otherwise adsorbate-free AlSb(110) surface, reaction H* + H* → H2(g) (recombinative desorption) at two top atoms that face each other across a trough (Al-H and Sb-H), 1.61 nm² cell by r²SCAN+rVV10 (remark: this method missed its lab check on barriers) → forward reaction barrier, Ea,fwd 0.63 eV, barrier for the back reaction of the adsorbed products 0.99 eV
Ge(111):H (1 H per top Ge), etch step (*Ge)GeH2(OH) + HF(g) + H2O(g) → *GeH + GeH2F(OH)(g) + H2O(g) (HF breaking the last Ge-Ge back bond, with H2O as the proton's relay), 1.25 nm² cell by RPBE//r²SCAN+rVV10 (remark: r2SCAN+rVV10 missed its lab check on barriers) → E(TS) − E(adsorbed reactants) 1.56 eV, transition-state energy relative to the separated reactants 1.07 eV, transition-state energy relative to the adsorbed products 1.23 eV, overall activation energy (maximum energy rise from any state to any later state, desorption included) 1.56 eV
SiO2(101) surface (α-cristobalite) bearing 4.9 OH/nm² as single silanols, reaction O-V(NEtMe)3* → O-V(NEtMe)(NMeCHMe)* + HNEtMe (hydrogen transfer between ligands; following O-H* + V(NEtMe)4 → O-V(NEtMe)3* + HNEtMe; the grafted V is bonded to one O of the surface), 1.63 nm² cell by ωB97M-V//r²SCAN+rVV10 (remark: not checked against measurements) → forward reaction barrier, Ea,fwd 1.80 eV, barrier for the back reaction of the adsorbed products 1.18 eV, overall activation energy, largest rise from any state to a later one, with desorption included 1.80 eV
vitreous InGaZnO4, reaction Ga-O + NH3 → Ga-NH2 + H-O of one molecule with one Ga-O bond, at the bond with the lowest transition state found by r²SCAN on r²SCAN+rVV10 geometries (remark: barely checked against measurements; a learned potential made the glass; probably about 0.2 eV too low, to judge by coupled cluster on molecules; the search is unsure in glasses with a metal; includes the molecule's move from another atom, where it may react more easily) → E_act with respect to the molecule's most favorable state next to the bond 1.04 eV
bare monoclinic ZrO2(-111), etch step ClF3(g) → ClF2 (on 1 O) + F (on 1 Zr) (ClF3 breaking its Cl-F bond), 1.33 nm² cell by r²SCAN+rVV10 (remark: not checked against measurements; a barrierless path may exist; other bonds change too) → reaction barrier relative to the initial structure of the pathway 0.01 eV, transition-state energy relative to the separated reactants -1.50 eV, Ea,rev 0.14 eV, effective barrier (largest energy rise from an earlier to a later state along the pathway) 0.01 eV
2×1-reconstructed Si(100) surface with each dimer atom capped by a single hydrogen atom, reaction Si-H* + B(OEt)3 → Si-B(OEt)2* + EtOH (ligand exchange on a hydrogen-ended surface), 1.18 nm² cell by RPBE//r²SCAN+rVV10 (remark: not checked against measurements) → E(TS) − E(adsorbed reactants) 2.13 eV, transition-state energy relative to the separated reactants 2.51 eV, transition-state energy relative to the adsorbed products 0.66 eV, overall activation energy (maximum energy increase from any state to any later state, including desorption) 2.51 eV
bare α-Al2O3(1-102), etch step CH2F2(g) → CH2F (on 1 Al and 1 O) + F (on 1 Al) (CH2F2 breaking its C-F bond), 1.22 nm² cell by HSE06-D3(BJ)//r²SCAN+rVV10 (remark: not checked against measurements) → E(TS) − E(adsorbed reactants) 1.61 eV, transition-state energy relative to the separated reactants 0.82 eV, Ea,rev 2.68 eV
bare bixbyite Y2O3(111), ligand transfer O* + SO2Cl2 → O-SO2Cl* + Cl*, which hands Cl to a top Y atom (originally bonded to 5 O), 1.94 nm² cell by RPBE//r²SCAN+rVV10 (remark: not checked against measurements; a barrierless path may exist; a higher saddle may lie on the way; the saddle covers only a later part of the step) → forward activation barrier starting from the adsorbed reactant 0.35 eV, transition-state energy relative to the separated reactants 0.48 eV, overall activation energy, taken as the largest climb from any state to a later one 0.48 eV
bare tetragonal SrTiO3(001), TiO2-ended, etch step Br2(g) → Br (on 1 O) + Br (on 1 Ti) (Br2 breaking its Br-Br bond), 1.21 nm² cell by RPBE//r²SCAN+rVV10 (remark: not checked against measurements; a lower path may exist) → forward activation barrier starting from the adsorbed reactant 0.53 eV, transition-state energy relative to the separated reactants 0.34 eV, reverse reaction barrier 0.23 eV
otherwise H-covered Ge(001)-2×1, reaction SnH4(g) → SnH3* + H* (dissociative adsorption; SnH3 goes to the Sn atom and H to the Ge atom) at the two atoms of one dimer (bare Ge and bare Sn), 2.56 nm² cell by r²SCAN+rVV10 (remark: this method missed its lab check on barriers; the saddle covers only part of the step) → surface reaction barrier from the adsorbed reactant, E_act 0.20 eV, transition-state energy relative to the separated reactants -0.35 eV
β-Si3N4(0001) with 6.0 NH2 and 6.0 NH per nm², etch step (*N)2(*NH)Ge(NH2) + HCl(g) → (*N)2(*NH)GeCl + NH3(g) (HCl replacing NH2; Ge in place of the reacting Si atom), 1.50 nm² cell by rev-vdW-DF2//r²SCAN+rVV10 (remark: r2SCAN+rVV10 missed its lab check on barriers; a higher saddle may lie on the way; a proton is already shared or passed in the adsorbed state; the saddle covers only a later part of the step) → E(TS) − E(adsorbed reactants) 1.17 eV, overall activation energy (maximum energy rise from any state to any later state, desorption included) 1.17 eV
Pd(111) with 3.8 F per nm² on its terrace, etch step *PdF + *F → PdF2(g) (the Pd is an adatom, and takes F from the terrace), 1.05 nm² cell by rev-vdW-DF2//r²SCAN+rVV10 (remark: not checked against measurements; its electronic state is in doubt; the saddle may be that of another motion) → ΔE‡ 0.00 eV, ETS − E_products(ads) 0.86 eV
bare (100) facet of TiN, etch step *NH2 + *NH → *N + NH3(g) (NH3 forming from NH2 and a neighbouring NH; once the site has reacted with 3 HCl), 1.16 nm² cell by RPBE//r²SCAN+rVV10 (remark: not checked against measurements; a higher saddle may lie on the way; its electronic state is in doubt; the initial surface may have a lower form; the reference surface relaxed to a lower form; the saddle covers only a later part of the step) → ΔE‡ 0.45 eV
H-covered InN(0001), reaction GaCl(g) + H* → GaHCl* (insertion in a surface bond) at a surface In atom, H on three top atoms in four, 1.30 nm² cell by r²SCAN+rVV10 (remark: not checked against measurements) → surface reaction barrier from the adsorbed reactant, E_act 1.20 eV, transition-state energy relative to the separated reactants -0.63 eV, Ea,rev 1.42 eV
bare GaSb(110), etch step CH3Cl(g) → CH3 (on 1 Sb) + Cl (on 1 Ga) (CH3Cl breaking its C-Cl bond), 1.58 nm² cell by HSE06-D3(BJ)//r²SCAN+rVV10 (remark: not checked against measurements) → E(TS) − E(adsorbed reactants) 0.62 eV, transition-state energy relative to the separated reactants 0.07 eV, Ea,rev 1.57 eV, effective barrier (largest energy rise from an earlier to a later state along the pathway) 0.62 eV
(100) LiF, ligand transfer F* + SOCl2 → Cl* + SOFCl, which hands Cl to a top Li atom (originally bonded to 5 F), 1.18 nm² cell by rev-vdW-DF2//r²SCAN+rVV10 (remark: r2SCAN+rVV10 missed its lab check on barriers; a lower path may exist) → forward activation barrier starting from the adsorbed reactant 1.13 eV, transition-state energy relative to the separated reactants 0.81 eV, ETS − E_products(ads) 0.77 eV, overall energy barrier, desorption included (largest energy rise from any state to any later state) 1.13 eV
bare (110) facet of InAs, etch step CF3I(g) → CF3 (on 1 In) + I (on 1 As) (CF3I breaking its C-I bond), 1.57 nm² cell by ωB97M-V//r²SCAN+rVV10 (remark: not checked against measurements) → forward activation barrier starting from the adsorbed reactant 1.27 eV, transition-state energy relative to the separated reactants 0.72 eV, reverse reaction barrier 1.42 eV
clean GaN(10-10) surface, reaction Al(CH3)3(g) → Al(CH3)2* + CH3* (dissociative adsorption; Al(CH3)2 goes to the N atom and CH3 to the Ga atom) at two top atoms that face each other across a trough (bare Ga and bare N), 1.32 nm² cell by r²SCAN+rVV10 (remark: this method missed its lab check on barriers) → surface reaction barrier from the adsorbed reactant, E_act 0.08 eV, transition-state energy relative to the separated reactants -2.05 eV, Ea,rev 0.40 eV
(-111) surface of β-ZrF4, ligand transfer F* + SnCl4 → Cl* + SnFCl3, which hands Cl to a top Zr atom (originally bonded to 6 F), 1.80 nm² cell by r²SCAN+rVV10 (remark: this method missed its lab check on barriers; a lower path may exist; the saddle may be that of another motion) → forward activation barrier starting from the adsorbed reactant 0.59 eV, transition-state energy relative to the separated reactants 0.04 eV, ETS − E_products(ads) 0.41 eV, overall energy barrier, desorption included (largest energy rise from any state to any later state) 1.15 eV
fluorinated β-Ga2O3(010), with 11.6 F per nm², ligand transfer F* + CH3OH → OCH3* + HF, which hands OCH3 to a top Ga atom (originally bonded to 3 F and 2 O), 1.37 nm² cell by rev-vdW-DF2//r²SCAN+rVV10 (remark: r2SCAN+rVV10 missed its lab check on barriers; the surface is metastable, as it has a lower form) → forward activation barrier starting from the adsorbed reactant 1.09 eV, transition-state energy relative to the separated reactants -0.51 eV, ETS − E_products(ads) 0.76 eV, overall energy barrier, desorption included (largest energy rise from any state to any later state) 1.37 eV
Si0.5Ge0.5(100)-(2×1), with one H on each dimer atom, etch step (*Ge)(*GeH)(*Si)Si(OH) + H2O(g) + H2O(g) → (*Ge)(*Si)Si(OH)2 + *GeH2 + H2O(g) (H2O breaking the Si-Ge dimer bond, with a second H2O as the proton's relay), at the Si that starts bonded to O at 1.66, Si at 2.36, Ge at 2.40 and Ge at 2.46 Å, whose 2.46 Å bond breaks, 1.22 nm² cell by HSE06-D3(BJ)//r²SCAN+rVV10 (remark: r2SCAN+rVV10 missed its lab check on barriers; one random arrangement of the alloy; the saddle may be that of another motion) → E(TS) − E(adsorbed reactants) 1.03 eV, transition-state energy relative to the separated reactants 0.17 eV, transition-state energy relative to the adsorbed products 1.31 eV
a-Si:H (10% H, H12Si108 cell), reaction Si-H + H2S → Si-SH + H2 of one molecule with one Si-H bond, at one 1.49 Å bond picked as typical, with the attacked Si bonded to 1 H and 3 Si, and the leaving H to 1 Si by PBE0-D3(BJ) on r²SCAN+rVV10 geometries (remark: barely checked against measurements; a learned potential made the glass; other bonds change too; probably about 0.2 eV too low, to judge by coupled cluster on molecules; includes the molecule's move from another atom, where it may react more easily) → E_act with respect to the molecule's most favorable state next to the bond 0.61 eV
4H-SiC(0001) slab whose top-layer Si atoms are each capped with a single H, etch step (*C)3Si• + SF6(g) → (*C)3SiF + SF5(g) (the dangling bond taking F from SF6), 0.98 nm² cell by HSE06-D3(BJ)//r²SCAN+rVV10 (remark: this method missed its lab check on barriers; on the hexagonally stacked one of this polytype's two terraces; semilocal DFT tends to lower or remove radicals' barriers) → E(TS) − E(adsorbed reactants) 0.34 eV, transition-state energy relative to the separated reactants 0.18 eV, transition-state energy relative to the adsorbed products 2.68 eV, overall activation energy (maximum energy rise from any state to any later state, desorption included) 0.34 eV
vitreous HfAl2O5, reaction Hf-O + H2 → Hf-H + H-O of one molecule with one Hf-O bond, at the bond with the lowest transition state found by r²SCAN on r²SCAN+rVV10 geometries (remark: barely checked against measurements; a learned potential made the glass; probably about 0.2 eV too low, to judge by coupled cluster on molecules; the search is unsure in glasses with a metal; the attacked bond doesn't fully break; includes the molecule's move from another atom, where it may react more easily) → E_act with respect to the molecule's most favorable state next to the bond 0.54 eV